Calculated properties

r²SCAN predicts that Sr<sub>2</sub>Au<sub>7</sub>Sn [No. 115] has a nearest-neighbour Au–Au distance of 2.66 Å, a nearest-neighbour Au–Sn distance of 2.85 Å and a nearest-neighbour Sr–Au distance of 3.25 Å.
r2SCAN+U predicts that Sr2MnTeO6 [P21/c] has a nearest-neighbour Te–O distance of 1.93 Å, a nearest-neighbour Mn–O distance of 2.14 Å and a nearest-neighbour Sr–O distance of 2.54 Å.
r²SCAN predicts that Ta<sub>6</sub>ReTc [No. 139] has a nearest-neighbour Ta–Re distance of 2.76 Å, a nearest-neighbour Ta–Tc distance of 2.76 Å and a nearest-neighbour Ta–Ta distance of 2.85 Å.
r²SCAN predicts that La<sub>2</sub>In<sub>8</sub>Al [No. 123] has a nearest-neighbour In–Al distance of 2.88 Å, a nearest-neighbour In–In distance of 3.07 Å and a nearest-neighbour La–In distance of 3.31 Å.
r²SCAN gives Ba<sub>3</sub>GaSn<sub>2</sub>O<sub>9</sub> [No. 164] a nearest-neighbour Ga–O distance of 2.01 Å, a nearest-neighbour Sn–O distance of 2.06 Å and a nearest-neighbour Ba–O distance of 2.87 Å.
r2SCAN+U+rVV10 predicts that Cr<sub>3</sub>O<sub>8</sub> [No. 12] has a nearest-neighbour Cr–O distance of 1.56 Å.
r²SCAN predicts that LiAgTcF<sub>6</sub> [No. 163] has a nearest-neighbour Tc–F distance of 1.95 Å, a nearest-neighbour Li–F distance of 2.03 Å and a nearest-neighbour Ag–F distance of 2.44 Å.
r2SCAN+rVV10 predicts that La<sub>5</sub>AsTe<sub>4</sub> [No. 139] has a nearest-neighbour La–As distance of 2.98 Å and a nearest-neighbour La–Te distance of 3.21 Å.
r²SCAN predicts that Mg<sub>5</sub>NiAg<sub>4</sub> [No. 123] has a nearest-neighbour Mg–Ni distance of 2.68 Å and a nearest-neighbour Mg–Ag distance of 2.84 Å.
r2SCAN+rVV10 predicts that RbRaVS4 [P21/m] has a nearest-neighbour V–S distance of 2.13 Å, a nearest-neighbour Ra–S distance of 3.21 Å and a nearest-neighbour Rb–S distance of 3.42 Å.
r²SCAN predicts that GdB12 [Fm-3m] has a nearest-neighbour B–B distance of 1.73 Å and a nearest-neighbour Gd–B distance of 2.79 Å.
r2SCAN+U gives K2GaNp3O12 [P-1] a nearest-neighbour Np–O distance of 1.91 Å, a nearest-neighbour Ga–O distance of 1.94 Å and a nearest-neighbour K–O distance of 2.78 Å.
r²SCAN predicts that CuCd2(AsO4)2 [P-1] has a nearest-neighbour As–O distance of 1.67 Å, a nearest-neighbour Cu–O distance of 1.92 Å and a nearest-neighbour Cd–O distance of 2.25 Å.
r²SCAN predicts that CuMn5Se8 [F-43m] has a nearest-neighbour Cu–Se distance of 2.41 Å and a nearest-neighbour Mn–Se distance of 2.47 Å.
r2SCAN+U gives K<sub>2</sub>FePuO<sub>6</sub> [No. 225] a nearest-neighbour Pu–O distance of 2.01 Å, a nearest-neighbour Fe–O distance of 2.02 Å and a nearest-neighbour K–O distance of 2.85 Å.
r²SCAN predicts that Na<sub>3</sub>Tl<sub>2</sub>CaO<sub>6</sub> [No. 12] has a nearest-neighbour Tl–O distance of 2.24 Å, a nearest-neighbour Ca–O distance of 2.35 Å and a nearest-neighbour Na–O distance of 2.39 Å.